First-principles data

compound; system; method; remark; σ_surf along the 7.14 Å cell vector (tension-positive convention) [N/m]; in-plane surface stress normal to the 7.14 Å lattice vector (positive = tensile) [N/m]; absolute in-plane shear surface stress parallel to the 7.14 Å cell edge [N/m]
free-standing Hf0.5Zr0.5O2 slab (parent phase: polar orthorhombic Pca21, orientation: (111), cation layers: 10); c-axis polarization, plane-by-plane Hf/Zr alternation, 1 extra F⁻ on the + surface and as many F in place of O on the − surface per 45 Å² cell; r2SCAN+rVV10; not checked against measurements; 4.95; 3.26; 0.20